DFT results

W5AuBi (space group P2/m) by DFT-r2SCAN → volume 18.6 Å³ per atom
Ba3MoOSe4 (space group P-1) by DFT-r2SCAN → volume 30.8 Å³ per atom
Nb5Si3H (space group I4/mcm) by DFT-r2SCAN → volume 14.5 Å³ per atom
Li3Bi (space group P63/mmc) by r²SCAN+rVV10 → volume 20.8 Å³ per atom